First-principles data

At the DFT (r2SCAN) level, ThNbB4 in No. 65 shows a net magnetic moment of 0.00 μB/atom. At the DFT (r2SCAN) level, K3HSe2O8 in C2/m shows a bulk modulus of 26 GPa. At the r²SCAN+rVV10 level, In2CrTe6 in No. 1 shows a volume of 32.9 Å³/atom. According to DFT (r2SCAN), Ag3Cu4O8 in No. 2 has a formation energy of -0.46 eV/atom. According to DFT (r2SCAN), Ga8C in No. 2 has a net magnetic moment of 0.00 μB/atom. At the r²SCAN+rVV10 level, Ru2InSb5 in Pnma shows a volume of 22.4 Å³/atom. According to r²SCAN+rVV10, SiP2ON4 in P-3 (no spin) has a density of 3.00 g/cm³ and a cohesive energy of 5.17 eV/atom. As measured, CaC2 (tetragonal, I4/mmm) has a density of 2.2 g/cm³. According to DFT (r2SCAN), CaC2 in No. 136 has a density of 2.06 g/cm³, an energy above competing phases of 139 meV/atom and a cohesive energy of 5.86 eV/atom.